DFT results

## Zn2Ga3Al6 (space group R-3m), neutral Ga vacancy (VGa) (site 1 of 2), periodic cell with 44 atoms
r2SCAN results
density of electronic states g(E) within roughly 0.4 eV on either side of the Fermi level: 0.334 states/eV per atom

## YZnRhGe2 (space group I-4m2)
r2SCAN results
density of electronic states g(E) within roughly 0.4 eV on either side of the Fermi level: 0.393 states/eV per atom

## Ba3Sc2ZrO9 (space group P-3m1), Lu substituting for Sc (LuSc), 1 out of 4
optB86b-vdW results
density of electronic states g(E) within roughly 0.4 eV on either side of the Fermi level: 0.854 states/eV per atom

## Ti3Ga2O (space group P4_132)
vdW-DF2 results
density of electronic states g(E) within roughly 0.4 eV on either side of the Fermi level: 0.486 states/eV per atom

## Nb3W3Mo (space group Cm), neutral antisite Mo on the Nb sublattice (MoNb) (site 2 of 3), periodic cell with 28 atoms
HISS results
density of electronic states g(E) within roughly 0.4 eV on either side of the Fermi level: 0.478 states/eV per atom

## Sr4Hf2Ti2O11 (space group Pm)
HSE06 results
density of electronic states g(E) within roughly 0.4 eV on either side of the Fermi level: 0.074 states/eV per atom

## Sr2Rh4CuSb3 (space group C222), Au substituting for Rh (site 1 of 3), 1 in 12
r2SCAN results
remark: doubtful: it relaxed to a cell whose proportions differ from the given one's by over 8%
density of electronic states g(E) within roughly 0.4 eV on either side of the Fermi level: 0.617 states/eV per atom

## Pt2Sn3 (space group P6_3/mmc), Pb substituting for Pt (PbPt), 6.25% Pb-doped
PBEsol results
density of electronic states g(E) within roughly 0.4 eV on either side of the Fermi level: 0.343 states/eV per atom

## Sc4GaC2Bi (space group P-6m2)
r2SCAN+SOC results
density of electronic states g(E) within roughly 0.4 eV on either side of the Fermi level: 0.328 states/eV per atom

## HfZrPtTe6 (space group P3m1)
rev-vdW-DF2 results
density of electronic states g(E) within roughly 0.4 eV on either side of the Fermi level: 0.285 states/eV per atom

## TaFe4In (space group F-43m), neutral In vacancy, 24-atom cell
r2SCAN+SOC results
density of electronic states g(E) within roughly 0.4 eV on either side of the Fermi level: 0.794 states/eV per atom
total spin moment ms of the cell: 31.96 μB
largest on-site spin moment: 2.470 μB
largest orbital moment magnitude on any atom: 0.064 μB

## PtNi7Ge5Si3 (space group Pm)
vdW-DF2 results
density of electronic states g(E) within roughly 0.4 eV on either side of the Fermi level: 0.309 states/eV per atom

## VPt3 (space group Pm-3m), Mg substituting for Pt, 4.17% Mg
PBEsol+SOC results
density of electronic states g(E) within roughly 0.4 eV on either side of the Fermi level: 0.978 states/eV per atom
largest on-site spin moment: 1.482 μB
largest orbital moment magnitude on any atom: 0.041 μB

## ikunolite (Bi4S3) (space group R-3m), neutral S vacancy (6-fold site), 28-atom cell
HSE12 results
density of electronic states g(E) within roughly 0.4 eV on either side of the Fermi level: 0.196 states/eV per atom

## ZrHg (space group P4/mmm)
mBEEF results
density of electronic states g(E) within roughly 0.4 eV on either side of the Fermi level: 0.902 states/eV per atom

## WMo7 (space group P4/mmm), neutral Mo vacancy (VMo) (site 1 of 4), periodic cell with 32 atoms
r2SCAN+SOC results
remark: doubtful
density of electronic states g(E) within roughly 0.4 eV on either side of the Fermi level: 0.561 states/eV per atom

## Ti3NbGe8 (space group C222), neutral Ge vacancy (VGe) (next to 5 Ge, 1 Nb and 4 Ti), periodic cell with 24 atoms
HSE06 results
density of electronic states g(E) within roughly 0.4 eV on either side of the Fermi level: 0.349 states/eV per atom

## PtSrRa2O6 (space group Fm-3m), Y replacing Ra, site fraction 1/8
optB86b-vdW results
density of electronic states g(E) within roughly 0.4 eV on either side of the Fermi level: 0.631 states/eV per atom

## HfAgZn (space group P4/nmm), neutral Hf vacancy (VHf), periodic cell with 24 atoms
r2SCAN results
density of electronic states g(E) within roughly 0.4 eV on either side of the Fermi level: 0.497 states/eV per atom

## SrIr6SiAs3 (space group P-6m2), neutral antisite Ir on the As sublattice (IrAs), periodic cell with 33 atoms
HSE06 results
density of electronic states g(E) within roughly 0.4 eV on either side of the Fermi level: 0.375 states/eV per atom

## RuRh2Al3 (space group P4/mmm), In substituting for Al (InAl) (8-fold site), 1 out of 12
PBEsol results
density of electronic states g(E) within roughly 0.4 eV on either side of the Fermi level: 0.323 states/eV per atom

## La3Pd2NiSn3 (space group P31m), Sb substituting for Sn, 1 in 9
r2SCAN+rVV10 results
density of electronic states g(E) within roughly 0.4 eV on either side of the Fermi level: 0.439 states/eV per atom

## BaAu3Si (space group R3)
HSE06 results
density of electronic states g(E) within roughly 0.4 eV on either side of the Fermi level: 0.301 states/eV per atom

## Fe3PtPd3Ni5 (space group Pm)
HSE06 results
density of electronic states g(E) within roughly 0.4 eV on either side of the Fermi level: 0.282 states/eV per atom
spin polarisation near the Fermi level: -33.27 %
largest on-site spin moment: 3.657 μB

## Ti3RhIr8 (space group P2/m)
r2SCAN results
remark: doubtful: two programs disagree under PBEsol
density of electronic states g(E) within roughly 0.4 eV on either side of the Fermi level: 0.717 states/eV per atom

## PtNi2Cu3Al6 (space group P4mm), Co substituting for Ni (CoNi) (site 1 of 2), 1 out of 8
r2SCAN+rVV10 results
density of electronic states g(E) within roughly 0.4 eV on either side of the Fermi level: 0.264 states/eV per atom

## BaLaTi2O6 (space group P4/mmm), Sr substituting for Ba (SrBa), 1 out of 4
r2SCAN results
density of electronic states g(E) within roughly 0.4 eV on either side of the Fermi level: 0.276 states/eV per atom

## Ba3CaSn2O9 (space group P-3m1), neutral Ba vacancy (VBa) (site 1 of 2), periodic cell with 30 atoms
AM05 results
density of electronic states g(E) within roughly 0.4 eV on either side of the Fermi level: 0.959 states/eV per atom

## La6Ir2CoAu (space group R3), Rh substituting for Ir (RhIr) (next to 1 Au and 6 La), 1 out of 6
PBEsol results
density of electronic states g(E) within roughly 0.4 eV on either side of the Fermi level: 0.811 states/eV per atom

## delafossite PtCoO2, Re substituting for Co (ReCo), 1 out of 7
AM05+SOC results
remark: doubtful
density of electronic states g(E) within roughly 0.4 eV on either side of the Fermi level: 0.462 states/eV per atom
total spin moment ms of the cell: 2.24 μB

## L12 Ni3Ge, Ga substituting for Ge (GaGe), 1 out of 8
HSE06 results
density of electronic states g(E) within roughly 0.4 eV on either side of the Fermi level: 0.506 states/eV per atom

## Ti2RhNiSb2 (space group R3m), neutral Ni vacancy (VNi), periodic cell with 24 atoms
TM results
density of electronic states g(E) within roughly 0.4 eV on either side of the Fermi level: 0.518 states/eV per atom